First-principles data

Compound, Method, Remark, Energy of the surface-bond-breaking configuration relative to the lowest-energy intact configuration [eV]
Mn_5 on α-cristobalite SiO2(101) with 4.9 F/nm², r²SCAN+rVV10, "this method missed its lab check; reactions weren't searched for, so a lower one may exist", -0.13
W_2 on clean monoclinic WO3(001), r²SCAN+rVV10, "this method missed its lab check; reactions weren't searched for, so a lower one may exist", -0.65
"a 6-atom Ir cluster on Si(111), with one CH3 on each top Si atom", r²SCAN+rVV10, "this method missed its lab check; reactions weren't searched for, so a lower one may exist", -17.63
Fe 3-atom cluster supported on TiN(111) with a complete NH layer occupying the next layer of N sites, r²SCAN+rVV10, "an idealized termination; this method missed its lab check; reactions weren't searched for, so a lower one may exist", -0.59
cluster of 3 Fe atoms on the bare GaAs(110) surface, r²SCAN+rVV10, "this method missed its lab check; reactions weren't searched for, so a lower one may exist", -0.88
"a 5-atom Ni cluster on bare CoSi2(111), ending in a Si-Co-Si trilayer", r²SCAN+rVV10, "this method missed its lab check; reactions weren't searched for, so a lower one may exist", -0.22
"Mg_5/TiO2(110) (rutile, clean surface)", r²SCAN+rVV10, "depends on the slab's thickness; this method missed its lab check; reactions weren't searched for, so a lower one may exist", 0.05
a 4-atom Mn cluster on bare RuO2(110), DFT (PBEsol), "the slab's magnetism may be an artefact; the same calculation in r2SCAN+rVV10 missed its lab check; reactions weren't searched for, so a lower one may exist", -1.21